DFT results

Q: What does r²SCAN give for Ti2NbAl3 in #65?
A: The volume is 16.2 Å³ per atom.